DFT results

At the harmonic transition-state theory on optB88-vdW//rev-vdW-DF2 level, the reaction MoO2(acac)2* → MoO(acac)2* + O* on Mo(321) precovered with 7.8 O per nm² (1.67 nm² cell, acac: acetylacetonate) (remark: the same calculation in rev-vdW-DF2 missed its lab check on clean surfaces' barriers; the barrier may be far too high, as the top wasn't joined to the reactant; no saddle, as the path falls straight to the products; may be too fast, as any rise to the separated fragments isn't counted) shows a log10 of the forward rate constant in s⁻¹ (200 °C) of 4.7, a log10 of the forward rate constant in s⁻¹ (300 °C) of 5.8, a log10 of the forward rate constant in s⁻¹ (400 °C) of 6.5 and a log10 of the reaction probability per collision from the gas (300 °C, if the layer doesn't block it) of 0.0.
At the r2SCAN level, Pd on Cu's site in amorphous Cu50Ta50 (mean over sites) (remark: a learned potential made the glass) shows a Bader charge of Pd of -1.02 e, a Bader volume of Pd of 16.9 Å³, a magnetic moment of Pd of 0 μB and a distance from Pd to its nearest atom of 2.51 Å.
According to r2SCAN+rVV10//rev-vdW-DF2, SiH(CH3)3 on F-precovered Ru(0001) (11.8 F/nm²) (A = 1.02 nm²) (remark: the same calculation in rev-vdW-DF2 missed its lab check on clean surfaces) has an adsorption energy (negative if bound) of -0.98 eV.
At the r2SCAN level, chromium at the coincidence-lattice interface of copper (111) with the nitrogen-terminated (0001) face of WC-type TaN (substitutional on Cu (2.9 Å from the interface plane, one solute per 0.66 nm²), 4:3 commensurate cells, misorientation 30°, TaN strains -0.6% and -0.6%) (remark: not checked against measurements; an idealized interface, with no sites tried inside the TaN; the two sides sheared, so it depends on the coverage) shows a segregation energy from a substitutional site in bulk Cu (negative if bound) of 0.04 eV.